DFT results

[HSE06 on r2SCAN geometries] amorphous InGaZnO4 quenched at 3 K/ps, O atom (bonded to 2 Ga and 1 Zn; 2.97 Å from the defect) at an O vacancy holding one H (charge -1; as H on metal; the missing O was bonded to 2 Ga and 2 Zn; nearest metals Zn at 1.3 Å, Zn at 1.6 Å, Ga at 2.3 Å, In at 2.8 Å and Ga at 3.2 Å) (remark: such values missed their lab check; a learned potential made the glass; it may ionize in a larger cell; metals trap two of the electrons, and in HSE06 such forms are almost never as stable as charge +1): quadrupole coupling C_Q of ¹⁷O = 4.00 MHz
[HSE06 on r2SCAN geometries] non-crystalline In–Ga–Zn oxide with [In]:[Ga]:[Zn] = 1:1:4, O atom (bonded to 3 Zn; 3.50 Å from the defect) at an O vacancy holding one H (charge -1; as H on metal; the missing O was bonded to 4 Zn; nearest metals Zn at 1.1 Å, Zn at 1.6 Å, Zn at 2.2 Å, Zn at 3.2 Å and Zn at 3.3 Å) (remark: such values missed their lab check; a learned potential made the glass; metals trap two of the electrons, and in HSE06 such forms are almost never as stable as charge +1; includes a lasting rearrangement of the glass): quadrupole coupling C_Q of ¹⁷O = 4.36 MHz
[r2SCAN] non-crystalline In–Ga–Zn oxide with [In]:[Ga]:[Zn] = 1:3:2, O atom (bonded to 3 Ga; to 3 Ga and 1 Zn without the defect; 2.71 Å from the defect) at an O vacancy holding one H (charge -1; as H on metal; the missing O was bonded to 3 Ga and 1 Zn; nearest metals Ga at 2.0 Å, Ga at 2.2 Å, Ga at 2.4 Å, Zn at 2.4 Å and Ga at 3.0 Å) (remark: such values missed their lab check; a learned potential made the glass; it may ionize in a larger cell; metals trap two of the electrons, and in HSE06 such forms are almost never as stable as charge +1; includes a lasting rearrangement of the glass; the sign means little, as η is near 1): quadrupole coupling C_Q of ¹⁷O = -3.52 MHz, field-gradient asymmetry η = 0.98
[r2SCAN] amorphous In-Ga oxide (In:Ga = 1:1), O atom (bonded to 2 In and 2 Ga at 1.87 to 2.29 Å), defect-free, quenched sample 4 (remark: such values missed their lab check; a learned potential made the glass): quadrupole coupling C_Q of ¹⁷O = 3.10 MHz, field-gradient asymmetry η = 0.79